Q: What does LAK on r2SCAN geometries give for an H on metal at an O vacancy holding two H (charge 0) in amorphous oxide with a metal composition of In:Ga:Zn = 4:1:1 (remark: such values missed their lab check, which had only other elements; a learned potential made the glass; some sites include a lasting rearrangement of the glass)?
A: The mean magnitude of the ²H quadrupolar coupling constant C_Q over 8 sites is 0.048 MHz, the magnitude of the ²H NQCC C_Q, lowest of 8 sites is 0.017 MHz, the magnitude of the ²H NQCC C_Q, highest of 8 sites is 0.081 MHz and the spread (1 s.d.) in the absolute value of the nuclear quadrupole coupling constant C_Q of ²H among 8 sites is 0.022 MHz.

Task: estimate the LDA result for wurtzite Al0.67Sc0.33N with Mg on 8.33% of the cation sites and O on 8.33% of the anion sites (stress-free, one quasi-random Al28Sc16Mg4N44O4 cell, single domain) (remark: the same calculation in r2SCAN+rVV10 missed its lab check).
Answer: piezo coefficient d33 51.6 pm/V, piezo coefficient d31 -17.9 pm/V, piezo coefficient d15 -2.3 pm/V and d33,f of a substrate-clamped film along the c axis 20.48 pm/V

Task: estimate the scalar-relativistic CCSD(T) result for an isolated pair of neutral Ca and Tl atoms (lowest electronic state found, classical scattering by the repulsive part of the potential, by centre-of-mass energy) (remark: not checked against measurements).
Answer: transport cross section at 100 eV 4.92 Å², transport cross section at 300 eV 2.96 Å², transport cross section at 1000 eV 1.60 Å² and transport cross section at 3000 eV 0.833 Å²

Task: estimate the HSE06 ΔSCF on r2SCAN+rVV10 geometries result for a Cl atom (in Cl3Si; bonded to Si, and to Hf of the surface; one of 2 alike) of the adsorbed product of the step O-H* + SiCl4 → O-SiCl3* + HCl on hydroxylated m-HfO2(-111) with terminal and bridging OH coverages of 2.3 and 2.3 nm⁻² (coverage 0.76 per nm²) (remark: its lab check passed, but had no case like this; the product may have lower forms).
Answer: Cl 2p3/2 BE (vs. E_vac of the adsorbate-free surface, one-point calibration to experiment) 204.42 eV

Task: estimate the harmonic transition-state theory on RPBE//rev-vdW-DF2 result for MoOF3* dissociation to MoOF2* + F* at the (111) surface of molybdenum (remark: no saddle was found on the path).
Answer: log10 of the reverse reaction rate per site in s⁻¹ at unit coverages and 300 °C 6.1

Q: What does GGA-PBEsol give for a single Au atom adsorbed on Cu(111) (remark: the same calculation in r2SCAN+rVV10 missed its lab check on metal adatoms)?
A: The adatom binding energy relative to the free atom (negative = bound) is -3.322 eV.

Task: estimate the HSE06 on r2SCAN+rVV10 geometries result for B-doped AlN in the planar-constrained layered hexagonal phase (8.33% overall cation substitution, dopants only in every other (0001) plane) (stress-free, Al44B4N48 cell) (remark: this method missed its lab check).
Answer: computed bandgap (counting any defect levels) 4.78 eV

Task: estimate the r²SCAN result for V_O in sapphire (alumina) (in its lowest form at each charge) (remark: not checked against measurements).
Answer: relaxation volume of the defect with charge +1, electron chemical potential at the VBM 0.8 Å^3 and relaxation volume in charge state +1 with the Fermi level at the conduction band minimum 8.8 Å^3

Task: estimate the HSE result for Hf_B in c-boron nitride.
Answer: minimum Hf–N interatomic distance in charge state +1 1.89 Å, off-centre displacement of the Hf atom at charge +1 0.03 Å, minimum Hf–N interatomic distance in charge state 0 1.87 Å and off-centre displacement of the Hf atom at charge 0 0.19 Å

Task: estimate the B3LYP-D4/C-PCM result for the second transition state in the aqueous oxidation of the Si-Si bond of Si(OH)3-SiH3 (a cluster model of silicon) by H2O2 (1 further explicit water, etchant at 1 mol/L, multistep oxidation; at this point: Si-O forms, Si-Si breaks, O-O breaks and H transfer).
Answer: interatomic distance r(Si-Si) for the bond to the departing group 2.457 Å and absolute value of the imaginary frequency 449 cm⁻¹

Q: What does HSE give for the F_i–As_Si center in c-silicon (charge +1, spin 1/2, about Cs symmetry, nucleus: F with 2 Si at 1.73 to 1.84 Å, part of the defect, 1.84 Å from the atom with the most spin) (remark: this charge is never the stable one; probably depends on the cell's size)?
A: The atomic spin population (Voronoi partitioning) is 0.024 electrons, the net s-electron spin within the atom's projector augmented-wave sphere is 0.002 electrons and the atomic p spin population ρ_p (PAW sphere) is 0.001 electrons.

Task: estimate the r²SCAN result for V_Si in cobalt disilicide (CoSi2) [Fm-3m] (remark: not checked against measurements).
Answer: migration volume ΔV_m 2.9 Å^3 and absolute value of the saddle-point imaginary phonon frequency 5.2 THz

Q: What does r2SCAN+rVV10 give for the reaction O-Si(nPr)Cl2* + H2O → O-Si(nPr)Cl(OH)* + HCl (co-reactant's ligand exchange; following O-H* + Si(nPr)Cl3 → O-Si(nPr)Cl2* + HCl; the grafted Si is bonded to one O of the surface) on amorphous SiO2 with an areal OH density of 4.1 groups/nm² (1.45 nm² cell) (remark: this method missed its lab check on barriers; a lower path may exist; one patch of a glass that a learned potential made)?
A: The activation energy from the adsorbed state is 0.81 eV, the ΔE_TS with reactants at infinite separation as reference is 0.22 eV and the E_a,rev (from adsorbed products) is 0.68 eV.

Task: estimate the rev-vdW-DF2 result for CH3CH2CH on the mixed nitrogen/titanium-terminated TiN (100) surface (remark: this method missed its lab check).
Answer: E_f (vs. CH4(g), H2(g)) 2.89 eV

Task: estimate the r2SCAN + transition-state theory with r2SCAN vibrations result for the Al adatom on Al-terminated I4/mmm Al4Ca(101) (ideal cut, lowest-energy termination) (remark: this method missed its lab check on pure metals' adatoms; this ideal face wouldn't be stable in equilibrium).
Answer: log10 D of the defect itself, not weighted by its concentration, in cm²/s at 300 °C along [010] -6.8

Q: What does r2SCAN with spin–orbit coupling give for ScRuP [P-62m] (r2SCAN structure)?
A: The average Fermi velocity is 5.86 ×10⁵ m/s.